Relaxed structures from a DFT study of the etch step (*O)2SiCl2 + HCl(g) + H2O(g) → (*O)SiCl3 + *OH + H2O(g) (HCl breaking the Si-O back bond, with H2O as the proton's relay) on α-quartz SiO2(0001) with 9.7 geminal silanols per nm²

They can include metastable forms, forms that only their symmetry keeps from distorting, and reference structures, such as a clean host or a free molecule. Many lattices were held, and may come from another functional. Learned potentials proposed many of the starting structures, and made any amorphous part.

A slab (3 Cl, 29 H, 83 O and 35 Si atoms), relaxed in r2SCAN+rVV10 with the first 56 atoms held:
150
Lattice="12.8783 0 0 -6.4392 11.153 0 0 0 25" pbc="T T F"
O 4.898 0.035 6
H 0.004 0.703 6.009
O 0.299 1.628 6
H 8.283 2.296 6.009
O 8.578 3.221 6
H 3.683 3.89 6.009
O 3.978 4.815 6
H -0.916 5.483 6.009
O -0.621 6.408 6
H 7.363 7.076 6.009
O 7.658 8.001 6
H 2.764 8.669 6.009
O 3.058 9.595 6
H -1.836 10.263 6.009
H 6.634 0.006 6.192
H 2.035 1.599 6.192
H 10.314 3.192 6.192
H 5.714 4.786 6.192
H 1.115 6.379 6.192
H -3.484 7.972 6.192
H 4.794 9.565 6.192
O 7.541 0.274 6.441
O 2.942 1.867 6.441
O -1.658 3.46 6.441
O 6.621 5.053 6.441
O 2.022 6.647 6.441
O -2.578 8.24 6.441
O 5.701 9.833 6.441
Si 4.106 0.968 7.098
Si -0.493 2.562 7.098
Si 7.786 4.155 7.098
Si 3.187 5.748 7.098
Si -1.413 7.341 7.098
Si 6.866 8.935 7.098
Si 2.267 10.528 7.098
O 9.677 0.513 7.697
O 5.077 2.107 7.697
O 0.478 3.7 7.697
O 8.757 5.293 7.697
O 4.157 6.887 7.697
O -0.442 8.48 7.697
O -5.042 10.073 7.697
O -0.869 1.538 8.291
O 7.41 3.131 8.291
O 2.81 4.724 8.291
O -1.789 6.317 8.291
O 6.49 7.911 8.291
O 1.891 9.504 8.291
O -2.709 11.097 8.291
Si 10.744 0.739 8.89
Si 6.144 2.333 8.89
Si 1.545 3.926 8.89
Si -3.054 5.519 8.89
Si 5.225 7.113 8.89
Si 0.625 8.706 8.89
Si -3.974 10.299 8.89
O 6.601 0.903 9.478
O 2.018 2.508 9.494
O 10.303 4.111 9.513
O 5.709 5.689 9.463
O 1.088 7.281 9.475
O -3.493 8.886 9.493
O 4.798 10.47 9.468
O 10.066 1.57 10.094
O 5.473 3.161 10.101
O 0.865 4.76 10.098
O 9.137 6.369 10.089
O 4.551 7.944 10.099
O -0.069 9.53 10.095
O -4.651 11.133 10.098
Si 1.732 1.474 10.704
Si 10.031 3.059 10.716
Si 5.436 4.664 10.681
Si 0.821 6.257 10.695
Si -3.763 7.857 10.711
Si 4.503 9.447 10.682
Si -0.13 11.026 10.687
O 3.971 4.869 11.326
O 3.031 9.676 11.305
O 4.854 0.08 11.36
O 0.278 1.667 11.37
O 8.56 3.25 11.361
O -0.616 6.463 11.4
O 7.675 8.108 11.407
O 7.431 0.103 11.826
O 2.864 1.705 11.843
O 6.577 4.913 11.798
O 1.977 6.515 11.795
O -2.616 8.085 11.83
O 5.619 9.685 11.831
O -1.713 3.265 11.852
Si 3.276 5.814 12.437
Si 2.32 10.587 12.435
Si 4.165 1.014 12.486
Si -0.43 2.553 12.531
Si 7.865 4.21 12.465
Si -1.345 7.374 12.525
Si 6.918 9.015 12.51
O 9.789 0.559 12.943
O 4.358 6.893 12.941
O 5.233 2.09 13.018
O 8.972 5.273 12.954
O 0.664 3.609 13.07
O -0.297 8.474 13.077
O -4.94 10.157 13.056
O 2.82 4.967 13.731
O 1.939 9.713 13.735
O 3.712 0.16 13.799
O -0.883 1.631 13.779
O 7.386 3.397 13.775
O -1.817 6.523 13.806
O 6.47 8.172 13.808
Si 10.669 0.854 14.27
Si 6.156 2.49 14.294
Si 1.555 4.147 14.309
Si -2.963 5.469 14.271
Si 5.237 7.23 14.266
Si 0.703 8.843 14.296
Si -3.987 10.459 14.317
O -2.02 4.237 14.748
O 6.931 1.27 15.02
O 5.972 5.982 14.97
O 1.431 7.604 15.028
H 4.419 9.767 15.043
O 4.708 10.709 15.106
H 6.575 0.373 15.196
O 2.302 3.02 15.211
H 10.444 3.45 15.163
H -0.345 4.859 15.2
O 0.601 5.127 15.197
H 5.563 5.113 15.169
H 1.008 6.72 15.17
H 3.311 7.864 15.247
Cl -3.23 8.792 15.195
H 8.846 1.688 15.267
O 9.813 1.826 15.269
H 4.27 3.212 15.32
O 5.231 3.385 15.301
H 8.038 6.075 15.341
O 4.261 8.1 15.253
O -0.108 9.821 15.336
O 8.978 5.904 15.509
H -1.034 9.588 15.498
Cl 1.42 0.177 15.809
H 1.766 2.648 15.933
H 5.034 11.042 16.776
Cl -0.076 2.786 17.408
H -0.631 1.508 17.561
O 11.654 0.206 17.694
H 10.789 0.334 18.101

A slab (3 Cl, 29 H, 83 O and 35 Si atoms), relaxed in r2SCAN+rVV10 with the first 56 atoms held:
150
Lattice="12.8783 0 0 -6.4392 11.153 0 0 0 25" pbc="T T F"
O 4.898 0.035 6
H 0.004 0.703 6.009
O 0.299 1.628 6
H 8.283 2.296 6.009
O 8.578 3.221 6
H 3.683 3.89 6.009
O 3.978 4.815 6
H -0.916 5.483 6.009
O -0.621 6.408 6
H 7.363 7.076 6.009
O 7.658 8.001 6
H 2.764 8.669 6.009
O 3.058 9.595 6
H -1.836 10.263 6.009
H 6.634 0.006 6.192
H 2.035 1.599 6.192
H 10.314 3.192 6.192
H 5.714 4.786 6.192
H 1.115 6.379 6.192
H -3.484 7.972 6.192
H 4.794 9.565 6.192
O 7.541 0.274 6.441
O 2.942 1.867 6.441
O -1.658 3.46 6.441
O 6.621 5.053 6.441
O 2.022 6.647 6.441
O -2.578 8.24 6.441
O 5.701 9.833 6.441
Si 4.106 0.968 7.098
Si -0.493 2.562 7.098
Si 7.786 4.155 7.098
Si 3.187 5.748 7.098
Si -1.413 7.341 7.098
Si 6.866 8.935 7.098
Si 2.267 10.528 7.098
O 9.677 0.513 7.697
O 5.077 2.107 7.697
O 0.478 3.7 7.697
O 8.757 5.293 7.697
O 4.157 6.887 7.697
O -0.442 8.48 7.697
O -5.042 10.073 7.697
O -0.869 1.538 8.291
O 7.41 3.131 8.291
O 2.81 4.724 8.291
O -1.789 6.317 8.291
O 6.49 7.911 8.291
O 1.891 9.504 8.291
O -2.709 11.097 8.291
Si 10.744 0.739 8.89
Si 6.144 2.333 8.89
Si 1.545 3.926 8.89
Si -3.054 5.519 8.89
Si 5.225 7.113 8.89
Si 0.625 8.706 8.89
Si -3.974 10.299 8.89
O 6.657 0.906 9.451
O 2.021 2.514 9.502
O 10.316 4.11 9.498
O 5.702 5.685 9.463
O 1.078 7.283 9.489
O -3.517 8.887 9.513
O 4.819 10.48 9.478
O 10.059 1.569 10.088
O 5.48 3.149 10.109
O 0.851 4.758 10.094
O 9.138 6.38 10.098
O 4.557 7.952 10.101
O -0.097 9.522 10.072
O -4.656 11.139 10.093
Si -0.172 11.027 10.628
Si 1.721 1.474 10.706
Si 10.017 3.063 10.693
Si 5.431 4.657 10.676
Si 0.802 6.25 10.699
Si -3.765 7.869 10.749
Si 4.525 9.455 10.693
O 4.785 0.149 11.172
O 0.244 1.666 11.332
O 8.535 3.265 11.298
O 3.956 4.845 11.307
O 3.034 9.717 11.278
O -0.617 6.446 11.439
O 7.713 8.151 11.519
O 7.316 0.022 11.848
O -1.742 3.266 11.847
O 6.561 4.913 11.804
O 1.963 6.494 11.797
O -2.581 8.092 11.829
O 2.821 1.71 11.873
O 5.615 9.673 11.865
Si 4.102 0.896 12.432
Si 7.843 4.17 12.449
Si 3.244 5.764 12.424
Si 2.256 10.579 12.395
Si -0.463 2.528 12.502
Si -1.347 7.367 12.558
Si 6.916 9.055 12.621
O 9.609 0.657 12.895
O 4.313 6.851 12.947
O 8.964 5.201 12.98
O 5.177 1.897 13.095
O 0.631 3.548 13.095
O -0.28 8.437 13.144
O -5.073 10.201 13.293
O -2.778 10.947 13.5
O 11.916 1.579 13.724
O 7.361 3.265 13.686
O 2.81 4.909 13.716
O 2.004 9.641 13.706
O -1.853 6.515 13.83
O 6.373 8.137 13.853
Si 10.54 0.907 14.184
Si 5.282 7.026 14.221
Si 6.172 2.349 14.285
Si 1.588 4.035 14.304
Si -2.953 5.409 14.28
Si 0.766 8.772 14.328
Si -3.951 10.475 14.531
H 3.681 9.952 14.643
O -1.96 4.196 14.73
O 6.12 5.769 14.771
O 4.397 10.578 14.861
O 7.051 1.19 15.005
H 5.707 4.914 15.049
O 1.559 7.498 14.961
O 2.411 2.89 15.102
H 10.479 3.426 15.148
H -0.294 4.783 15.197
H 1.112 6.642 15.167
H 6.682 0.344 15.324
H 8.821 1.703 15.336
O 9.791 1.846 15.277
O 5.311 3.295 15.307
O 0.667 4.976 15.275
H 3.326 7.52 15.336
Cl -3.709 8.583 15.282
H 4.366 3.07 15.397
H 8.045 5.891 15.353
O 4.307 7.589 15.449
O 0.085 9.69 15.476
H 1.965 2.184 15.596
O 8.978 5.712 15.552
H -0.873 9.782 15.634
Cl 0.982 0.27 15.754
H 5.087 10.048 16.062
Cl 3.977 0.153 16.182
H 4.952 8.496 16.369
H 6.357 9.324 16.73
O 5.385 9.362 16.786

A slab (3 Cl, 29 H, 83 O and 35 Si atoms), relaxed in r2SCAN+rVV10 with the first 56 atoms held:
150
Lattice="12.8783 0 0 -6.4392 11.153 0 0 0 25" pbc="T T F"
O 4.898 0.035 6
H 0.004 0.703 6.009
O 0.299 1.628 6
H 8.283 2.296 6.009
O 8.578 3.221 6
H 3.683 3.89 6.009
O 3.978 4.815 6
H -0.916 5.483 6.009
O -0.621 6.408 6
H 7.363 7.076 6.009
O 7.658 8.001 6
H 2.764 8.669 6.009
O 3.058 9.595 6
H -1.836 10.263 6.009
H 6.634 0.006 6.192
H 2.035 1.599 6.192
H 10.314 3.192 6.192
H 5.714 4.786 6.192
H 1.115 6.379 6.192
H -3.484 7.972 6.192
H 4.794 9.565 6.192
O 7.541 0.274 6.441
O 2.942 1.867 6.441
O -1.658 3.46 6.441
O 6.621 5.053 6.441
O 2.022 6.647 6.441
O -2.578 8.24 6.441
O 5.701 9.833 6.441
Si 4.106 0.968 7.098
Si -0.493 2.562 7.098
Si 7.786 4.155 7.098
Si 3.187 5.748 7.098
Si -1.413 7.341 7.098
Si 6.866 8.935 7.098
Si 2.267 10.528 7.098
O 9.677 0.513 7.697
O 5.077 2.107 7.697
O 0.478 3.7 7.697
O 8.757 5.293 7.697
O 4.157 6.887 7.697
O -0.442 8.48 7.697
O -5.042 10.073 7.697
O -0.869 1.538 8.291
O 7.41 3.131 8.291
O 2.81 4.724 8.291
O -1.789 6.317 8.291
O 6.49 7.911 8.291
O 1.891 9.504 8.291
O -2.709 11.097 8.291
Si 10.744 0.739 8.89
Si 6.144 2.333 8.89
Si 1.545 3.926 8.89
Si -3.054 5.519 8.89
Si 5.225 7.113 8.89
Si 0.625 8.706 8.89
Si -3.974 10.299 8.89
O 4.799 10.464 9.449
O 6.566 0.906 9.514
O 2.054 2.53 9.528
O 10.313 4.105 9.487
O 5.717 5.696 9.47
O 1.09 7.286 9.485
O -3.472 8.89 9.487
O 10.063 1.568 10.091
O 5.474 3.174 10.096
O 0.861 4.77 10.094
O 9.147 6.377 10.094
O 4.494 7.929 10.07
O -0.074 9.531 10.096
O -4.65 11.146 10.082
Si 4.443 9.433 10.641
Si 1.753 1.47 10.717
Si 10.023 3.064 10.689
Si 5.439 4.671 10.685
Si 0.833 6.262 10.706
Si -3.746 7.874 10.714
Si -0.157 11.016 10.718
O 2.96 9.71 11.213
O 0.275 1.696 11.325
O 8.549 3.276 11.311
O 4.832 0.033 11.425
O 3.984 4.878 11.35
O -0.59 6.476 11.438
O 7.697 8.17 11.396
O -1.735 3.284 11.835
O 6.579 4.928 11.803
O 1.996 6.516 11.804
O -2.596 8.09 11.832
O 5.507 9.611 11.827
O 7.397 0.102 11.865
O 2.848 1.652 11.908
Si 7.881 4.226 12.437
Si 2.321 10.594 12.404
Si -0.431 2.586 12.474
Si 3.291 5.824 12.461
Si -1.33 7.397 12.547
Si 6.881 9.063 12.472
Si 4.149 0.964 12.56
O 9.793 0.574 12.896
O 8.989 5.282 12.934
O -5.091 10.332 12.903
O 5.231 2.062 13.046
O 0.649 3.665 13
O 4.362 6.899 12.989
O -0.287 8.495 13.123
H -5.558 10.938 13.495
O -0.841 1.657 13.734
O 7.434 3.376 13.732
O 2.015 9.659 13.687
O 2.825 4.966 13.751
O -1.814 6.549 13.832
O 6.512 8.179 13.772
O 3.758 0.131 13.908
Si 10.727 0.817 14.206
Si 6.221 2.464 14.268
Si 1.566 4.099 14.257
Si -2.98 5.506 14.268
Si 5.314 7.228 14.268
Si 0.798 8.795 14.289
O -2.074 4.256 14.781
O 6.083 5.96 14.913
O 4.911 10.65 14.859
O 7.035 1.25 14.965
O 2.33 2.89 15.038
O 1.501 7.501 14.955
H 10.384 3.424 15.094
H 5.677 5.089 15.112
H 1.053 6.641 15.127
H 4.483 9.806 15.086
H 6.682 0.379 15.23
H 8.914 1.617 15.246
O 9.881 1.76 15.242
H -0.34 4.786 15.175
H 7.993 6.138 15.243
H 4.384 3.203 15.33
O 5.337 3.388 15.295
O 0.62 4.985 15.253
H 3.406 7.777 15.301
O 4.355 8.005 15.356
O 0.129 9.77 15.427
Si -3.17 10.841 15.36
H 1.801 2.247 15.531
O 8.935 6.015 15.46
Cl -2.964 8.851 15.595
Cl 1.335 0.109 15.84
H -0.607 9.407 15.935
Cl 4.377 0.629 16.791
H 5.9 8.11 16.99
O 6.848 8.278 17.046
H 7.242 7.42 17.234

A slab (3 Cl, 29 H, 83 O and 35 Si atoms), relaxed in r2SCAN+rVV10 with the first 56 atoms held:
150
Lattice="12.8783 0 0 -6.4392 11.153 0 0 0 25" pbc="T T F"
O 4.898 0.035 6
H 0.004 0.703 6.009
O 0.299 1.628 6
H 8.283 2.296 6.009
O 8.578 3.221 6
H 3.683 3.89 6.009
O 3.978 4.815 6
H -0.916 5.483 6.009
O -0.621 6.408 6
H 7.363 7.076 6.009
O 7.658 8.001 6
H 2.764 8.669 6.009
O 3.058 9.595 6
H -1.836 10.263 6.009
H 6.634 0.006 6.192
H 2.035 1.599 6.192
H 10.314 3.192 6.192
H 5.714 4.786 6.192
H 1.115 6.379 6.192
H -3.484 7.972 6.192
H 4.794 9.565 6.192
O 7.541 0.274 6.441
O 2.942 1.867 6.441
O -1.658 3.46 6.441
O 6.621 5.053 6.441
O 2.022 6.647 6.441
O -2.578 8.24 6.441
O 5.701 9.833 6.441
Si 4.106 0.968 7.098
Si -0.493 2.562 7.098
Si 7.786 4.155 7.098
Si 3.187 5.748 7.098
Si -1.413 7.341 7.098
Si 6.866 8.935 7.098
Si 2.267 10.528 7.098
O 9.677 0.513 7.697
O 5.077 2.107 7.697
O 0.478 3.7 7.697
O 8.757 5.293 7.697
O 4.157 6.887 7.697
O -0.442 8.48 7.697
O -5.042 10.073 7.697
O -0.869 1.538 8.291
O 7.41 3.131 8.291
O 2.81 4.724 8.291
O -1.789 6.317 8.291
O 6.49 7.911 8.291
O 1.891 9.504 8.291
O -2.709 11.097 8.291
Si 10.744 0.739 8.89
Si 6.144 2.333 8.89
Si 1.545 3.926 8.89
Si -3.054 5.519 8.89
Si 5.225 7.113 8.89
Si 0.625 8.706 8.89
Si -3.974 10.299 8.89
O 6.592 0.903 9.486
O 2.024 2.505 9.479
O 10.303 4.106 9.5
O 5.713 5.693 9.474
O 1.08 7.277 9.47
O -3.485 8.892 9.505
O 4.805 10.471 9.463
O 10.068 1.566 10.094
O 5.465 3.163 10.094
O 0.872 4.761 10.104
O 9.147 6.373 10.094
O 4.544 7.944 10.093
O -0.072 9.527 10.095
O -4.655 11.134 10.096
Si 1.733 1.478 10.691
Si 10.026 3.057 10.702
Si 5.429 4.661 10.684
Si 0.833 6.261 10.7
Si -3.746 7.862 10.725
Si 4.503 9.447 10.675
Si -0.136 11.021 10.694
O 0.276 1.688 11.345
O 8.547 3.24 11.327
O 3.968 4.87 11.335
O 3.031 9.688 11.288
O 4.844 0.067 11.368
O -0.591 6.466 11.434
O 7.7 8.124 11.432
O 7.423 0.096 11.831
O 2.865 1.716 11.828
O -1.725 3.28 11.842
O 6.566 4.888 11.812
O 2.004 6.539 11.779
O -2.596 8.075 11.846
O 5.62 9.674 11.822
Si 3.287 5.833 12.44
Si 2.322 10.588 12.431
Si 4.158 1.019 12.481
Si -0.432 2.573 12.504
Si 7.857 4.172 12.452
Si 6.912 9.024 12.523
Si -1.33 7.371 12.559
O 9.775 0.581 12.928
O 8.963 5.239 12.943
O 4.388 6.891 12.947
O 5.244 2.081 13.005
O 0.651 3.649 13.034
O -0.301 8.465 13.145
O -4.978 10.196 13.075
O 2.816 5.006 13.741
O 1.954 9.683 13.713
O 3.684 0.191 13.804
O -0.866 1.657 13.76
O 7.421 3.336 13.762
O -1.823 6.48 13.817
O 6.492 8.161 13.816
Si 10.724 0.795 14.233
Si -2.971 5.428 14.249
Si 6.182 2.437 14.284
Si 1.595 4.097 14.27
Si 5.276 7.2 14.274
Si 0.757 8.798 14.335
Si -3.996 10.467 14.316
O -2.088 4.189 14.796
O 6.073 5.932 14.906
O 4.89 10.608 14.859
O 6.939 1.198 14.991
O 2.446 2.905 14.982
O 1.521 7.51 14.954
H 10.366 3.356 15.109
H 5.652 5.077 15.139
H 4.437 9.783 15.106
H 7.944 5.987 15.21
H 1.064 6.694 15.248
Cl -3.254 8.8 15.166
H 6.568 0.33 15.255
H 8.913 1.566 15.306
O 9.876 1.721 15.291
H 4.311 3.194 15.264
O 5.276 3.346 15.298
H -0.279 4.757 15.283
O 0.679 4.942 15.316
H 3.354 7.746 15.291
O 4.308 7.964 15.339
H 1.993 2.18 15.437
O 8.891 5.899 15.449
O 0.031 9.728 15.462
Cl 1.418 0.195 15.853
H -0.38 9.233 16.199
H -3.686 6.449 16.964
Cl -0.736 7.466 17.473
H -2.146 7.157 17.694
O -3.418 6.829 17.848
H -3.919 7.647 17.954

A slab (3 Cl, 29 H, 83 O and 35 Si atoms), relaxed in r2SCAN+rVV10 with the first 56 atoms held:
150
Lattice="12.8783 0 0 -6.4392 11.153 0 0 0 25" pbc="T T F"
O 4.898 0.035 6
H 0.004 0.703 6.009
O 0.299 1.628 6
H 8.283 2.296 6.009
O 8.578 3.221 6
H 3.683 3.89 6.009
O 3.978 4.815 6
H -0.916 5.483 6.009
O -0.621 6.408 6
H 7.363 7.076 6.009
O 7.658 8.001 6
H 2.764 8.669 6.009
O 3.058 9.595 6
H -1.836 10.263 6.009
H 6.634 0.006 6.192
H 2.035 1.599 6.192
H 10.314 3.192 6.192
H 5.714 4.786 6.192
H 1.115 6.379 6.192
H -3.484 7.972 6.192
H 4.794 9.565 6.192
O 7.541 0.274 6.441
O 2.942 1.867 6.441
O -1.658 3.46 6.441
O 6.621 5.053 6.441
O 2.022 6.647 6.441
O -2.578 8.24 6.441
O 5.701 9.833 6.441
Si 4.106 0.968 7.098
Si -0.493 2.562 7.098
Si 7.786 4.155 7.098
Si 3.187 5.748 7.098
Si -1.413 7.341 7.098
Si 6.866 8.935 7.098
Si 2.267 10.528 7.098
O 9.677 0.513 7.697
O 5.077 2.107 7.697
O 0.478 3.7 7.697
O 8.757 5.293 7.697
O 4.157 6.887 7.697
O -0.442 8.48 7.697
O -5.042 10.073 7.697
O -0.869 1.538 8.291
O 7.41 3.131 8.291
O 2.81 4.724 8.291
O -1.789 6.317 8.291
O 6.49 7.911 8.291
O 1.891 9.504 8.291
O -2.709 11.097 8.291
Si 10.744 0.739 8.89
Si 6.144 2.333 8.89
Si 1.545 3.926 8.89
Si -3.054 5.519 8.89
Si 5.225 7.113 8.89
Si 0.625 8.706 8.89
Si -3.974 10.299 8.89
O 6.6 0.902 9.477
O 2.017 2.507 9.492
O 10.303 4.11 9.512
O 5.708 5.688 9.461
O 1.088 7.281 9.475
O -3.496 8.884 9.489
O 4.798 10.47 9.468
O 10.068 1.57 10.094
O 5.474 3.162 10.101
O 0.866 4.761 10.099
O 9.139 6.369 10.089
O 4.552 7.944 10.099
O -0.07 9.529 10.093
O -4.648 11.133 10.099
Si 1.736 1.475 10.705
Si 10.037 3.06 10.717
Si 5.441 4.665 10.681
Si 0.824 6.258 10.697
Si -3.761 7.858 10.709
Si 4.506 9.447 10.682
Si -0.128 11.026 10.687
O 3.979 4.87 11.333
O 3.036 9.677 11.309
O 4.858 0.08 11.364
O 0.285 1.665 11.377
O 8.567 3.248 11.366
O -0.611 6.466 11.406
O 7.676 8.103 11.407
O 7.435 0.104 11.822
O 2.872 1.711 11.838
O -1.702 3.267 11.847
O 6.588 4.917 11.79
O 1.983 6.514 11.794
O -2.611 8.093 11.822
O 5.624 9.687 11.83
Si 3.279 5.815 12.441
Si 2.323 10.59 12.435
Si 4.171 1.021 12.484
Si -0.424 2.553 12.534
Si 7.873 4.213 12.466
Si -1.342 7.385 12.523
Si 6.922 9.015 12.508
O 9.789 0.563 12.942
O 4.358 6.897 12.947
O 5.243 2.093 13.016
O 8.981 5.277 12.951
O -4.929 10.154 13.048
O 0.672 3.605 13.075
O -0.294 8.487 13.072
O 2.822 4.97 13.736
O 1.942 9.716 13.736
O 3.715 0.17 13.799
O -0.884 1.633 13.781
O 7.386 3.409 13.777
O -1.82 6.546 13.809
O 6.472 8.18 13.81
Si 10.656 0.875 14.274
Si 6.16 2.497 14.296
Si 1.554 4.154 14.316
Si -2.961 5.485 14.272
Si 5.239 7.236 14.268
Si 0.704 8.85 14.296
Si -3.984 10.467 14.311
O -2.013 4.26 14.753
O 6.933 1.28 15.025
O 5.976 5.989 14.973
O 1.427 7.606 15.025
H 4.398 9.792 15.053
O 4.66 10.738 15.14
H 6.577 0.385 15.208
O 9.815 1.88 15.247
O 2.3 3.036 15.231
H 10.448 3.466 15.155
H -0.353 4.866 15.198
O 0.595 5.134 15.196
H 5.569 5.118 15.17
H 1.001 6.725 15.172
Cl -3.236 8.812 15.217
H 8.856 1.717 15.313
H 4.271 3.221 15.325
O 5.231 3.398 15.295
H 8.029 6.075 15.333
H 3.319 7.872 15.26
O 4.27 8.108 15.26
O -0.107 9.829 15.334
O 8.972 5.926 15.502
H -1.029 9.59 15.508
Cl 1.394 0.201 15.778
H 1.764 2.679 15.961
H 4.947 11.081 16.813
Cl -0.073 2.792 17.45
H -0.676 1.538 17.601
O 11.566 0.248 17.73
H 5.753 10.776 18.113

A slab (3 Cl, 29 H, 83 O and 35 Si atoms), relaxed in r2SCAN+rVV10 with the first 56 atoms held:
150
Lattice="12.8783 0 0 -6.4392 11.153 0 0 0 25" pbc="T T F"
O 4.898 0.035 6
H 0.004 0.703 6.009
O 0.299 1.628 6
H 8.283 2.296 6.009
O 8.578 3.221 6
H 3.683 3.89 6.009
O 3.978 4.815 6
H -0.916 5.483 6.009
O -0.621 6.408 6
H 7.363 7.076 6.009
O 7.658 8.001 6
H 2.764 8.669 6.009
O 3.058 9.595 6
H -1.836 10.263 6.009
H 6.634 0.006 6.192
H 2.035 1.599 6.192
H 10.314 3.192 6.192
H 5.714 4.786 6.192
H 1.115 6.379 6.192
H -3.484 7.972 6.192
H 4.794 9.565 6.192
O 7.541 0.274 6.441
O 2.942 1.867 6.441
O -1.658 3.46 6.441
O 6.621 5.053 6.441
O 2.022 6.647 6.441
O -2.578 8.24 6.441
O 5.701 9.833 6.441
Si 4.106 0.968 7.098
Si -0.493 2.562 7.098
Si 7.786 4.155 7.098
Si 3.187 5.748 7.098
Si -1.413 7.341 7.098
Si 6.866 8.935 7.098
Si 2.267 10.528 7.098
O 9.677 0.513 7.697
O 5.077 2.107 7.697
O 0.478 3.7 7.697
O 8.757 5.293 7.697
O 4.157 6.887 7.697
O -0.442 8.48 7.697
O -5.042 10.073 7.697
O -0.869 1.538 8.291
O 7.41 3.131 8.291
O 2.81 4.724 8.291
O -1.789 6.317 8.291
O 6.49 7.911 8.291
O 1.891 9.504 8.291
O -2.709 11.097 8.291
Si 10.744 0.739 8.89
Si 6.144 2.333 8.89
Si 1.545 3.926 8.89
Si -3.054 5.519 8.89
Si 5.225 7.113 8.89
Si 0.625 8.706 8.89
Si -3.974 10.299 8.89
O 6.597 0.908 9.497
O 2.034 2.509 9.482
O 10.289 4.103 9.502
O 5.708 5.69 9.467
O 1.083 7.275 9.464
O -3.488 8.891 9.504
O 4.814 10.473 9.462
O 10.057 1.565 10.091
O 5.467 3.167 10.096
O 0.866 4.758 10.099
O 9.145 6.374 10.093
O 4.549 7.945 10.095
O -0.068 9.527 10.095
O -4.654 11.134 10.095
Si 1.734 1.477 10.689
Si 10.013 3.055 10.706
Si 5.436 4.667 10.685
Si 0.82 6.259 10.69
Si -3.753 7.862 10.725
Si 4.511 9.449 10.674
Si -0.129 11.019 10.7
O 0.272 1.689 11.329
O 3.977 4.88 11.348
O 3.035 9.694 11.275
O 4.847 0.06 11.368
O 8.545 3.243 11.356
O -0.611 6.465 11.404
O 7.693 8.127 11.432
O 7.424 0.082 11.849
O 2.858 1.701 11.837
O -1.728 3.277 11.833
O 6.579 4.913 11.801
O 1.982 6.531 11.781
O -2.606 8.079 11.847
O 5.621 9.677 11.828
Si 3.279 5.848 12.437
Si 2.332 10.571 12.436
Si 4.154 1.002 12.482
Si -0.433 2.575 12.488
Si 7.86 4.2 12.47
Si -1.335 7.367 12.542
Si 6.907 9.016 12.534
O 9.781 0.561 12.946
O 4.35 6.932 12.947
O 5.236 2.075 13.002
O 0.656 3.658 12.998
O 8.974 5.25 12.966
O -0.288 8.461 13.101
O -4.982 10.181 13.103
O -0.846 1.654 13.746
O 2.809 5.03 13.749
O 1.975 9.63 13.698
O 3.693 0.167 13.806
O 7.376 3.379 13.775
O -1.797 6.483 13.81
O 6.478 8.141 13.816
Si 10.748 0.791 14.236
Si 1.572 4.122 14.245
Si 6.187 2.413 14.273
Si -2.947 5.434 14.275
Si 5.243 7.209 14.278
Si 0.723 8.814 14.317
Si -3.974 10.425 14.328
O -2.022 4.18 14.74
O 6.003 5.917 14.896
O 4.934 10.61 14.859
O 6.983 1.196 14.966
O 2.404 2.925 14.974
H 6.633 0.286 15.135
H 10.435 3.37 15.106
O 1.405 7.563 15.082
H 4.477 9.794 15.129
H 4.259 3.16 15.153
H -0.33 4.742 15.195
H 5.562 5.118 15.225
H 0.981 6.688 15.222
Cl -3.288 8.764 15.205
H 8.945 1.575 15.308
O 9.909 1.717 15.297
O 0.624 4.968 15.264
H 3.34 7.781 15.323
O 4.293 7.991 15.348
O -0.072 9.819 15.323
H 1.928 2.17 15.354
O 5.216 3.178 15.366
H 8.076 6.064 15.352
O 9.008 5.865 15.524
Cl 1.476 0.21 15.878
H -0.146 9.656 16.288
H 4.879 1.918 16.852
H 3.648 0.986 17.03
O 4.471 1.267 17.451
H 5.292 0.039 17.905
Cl -0.493 10.076 18.322
